First-principles data

Formula	Symmetry	System	Functional	Remark	Result
hydroxylated wurtzite ZnO(0001), with 5.6 bridging OH per nm²	-	C atom (bonded to O and Mo; one of 5 alike) of intact adsorbed Mo(CO)6, coverage 0.92 per nm²	HSE06 ΔSCF on r2SCAN+rVV10 geometries	its lab check passed, but had no case like this; the slab has an unscreened polarization field; the slab's own field lowers the top's lines by roughly 0.2 eV against the substrate's; a bond of the surface opens	C 1s core-level binding energy (CLBE, from the surface's pre-adsorption vacuum level, aligned to one measured peak) 290.14 eV
alpha-Al2O3	R-3c	C on Al's site, net spin 1 μB at charge 0 and 0 μB at charge -1	DFT-HSE06	it has rearranged away from the named sites; such values missed their lab check	emission FWHM at 0 K for hole capture in charge state -1 0.92 eV
amorphous ZrF4	-	reaction Zr(OCH3)3* + F* + Si(CH3)3(OCH3)(g) → Zr(OCH3)4* + SiF(CH3)3(g) at a top Zr atom (originally bonded to 6 F), 1.39 nm² cell	RPBE//r2SCAN+rVV10	not checked against measurements; a state may be metastable; one site of one small amorphous model	energy change on ligand uptake 0.61 eV
α-cristobalite SiO2(101) with 4.9 single silanols per nm²	-	band of the bend of CH bonded to two C and Ru (mixed with the C-C stretch of CH bonded to two C and Ru; the highest in wavenumber of 3 such; 2 modes per cell) at the reacting site before the step O-Ru(EtCp)* + N2H4 → O-Ru(NHNH2)* + EtCpH (earlier: Ru(EtCp)(dmpd) binds at O-H and loses dmpd as Hdmpd; dmpd = 2,4-dimethylpentadienyl), 1.6 nm² cell	DFT-PBEsol	not checked against measurements; another conformer than in r2SCAN+rVV10	infrared intensity I⊥ (per cell, field perpendicular to the surface plane) 1.1 km/mol
hydroxylated anatase TiO2 (001) facet with 4.7 singly coordinated OH groups per nm²	-	O atom (in C4H11O3Ti; bonded to C and Ti, and to Ti of the surface) of the adsorbed product of the step O-Ti(OEt)3* + H2O → O-Ti(OH)(OEt)2* + EtOH (earlier: Ti(OEt)4 monomer binds at O-H and loses OEt as EtOH), coverage = 0.78/nm2	r2SCAN+rVV10	the real surface's full reconstruction is left out; the product may have lower forms	bond distance R(O–C) 1.45 Å; bond distance R(O–Ti) 1.98 Å; O–Ti(surf) bond length 2.00 Å; height z (z = 0 at the top heavy atom of the adsorbate-free surface) 0.4 Å
wurtzite GaN	#186	Mn_Ga center, net charge: +2, number of unpaired electrons: 2	DFT-r2SCAN	-	Mn off-site displacement Δr 0.01 Å
amorphous phase of In-Ga-Zn-O with 3:2:1 cation stoichiometry	-	O atom (bonded to 3 In and 1 Ga; 2.77 Å from the defect) at an O vacancy holding two H (charge 0; as two H on metals; the missing O was bonded to 3 In and 1 Ga; nearest metals In at 2.1 Å, Ga at 2.2 Å, In at 2.4 Å, In at 2.4 Å and Ga at 3.7 Å)	DFT-r2SCAN	not checked against measurements; a learned potential made the glass; with the core hole its sign may differ	initial-state O 1s core-level shift (CLS) from the mean O binding energy in the defect-free film -0.06 eV; initial-state chemical shift of the O 1s XPS binding energy from the same atom's defect-free value 0.01 eV
bare Ta(110)	-	F atom (in F3Si; bonded to Si) of reacted SiF4 (split into F3Si (on Ta) and F (on Ta)), coverage 0.81 per nm²	RPBE ΔSCF on r2SCAN+rVV10 geometries	its lab check passed, but had no case like this; other products may be lower	F 1s core-level binding energy (CLBE, Fermi-level reference, aligned to one measured peak) 685.87 eV